Within r2SCAN ΔSCF on r2SCAN+rVV10 geometries, a Mo atom (in F4Mo; bonded to 4 F, and to 2 O of the surface) of reacted MoF6 (split into F4MoO (with O from the slab, on O and Ti) and 2 × F (on Ti)) on clean rutile TiO2(110) (coverage = 0.87/nm2) (remark: not checked against measurements; other products may be lower; less sure for a transition metal in a compound) is found to have an initial-state part of the Mo 3d5/2 shift (relative to Mo bonded to 6 F in gaseous MoF6) of -2.79 eV.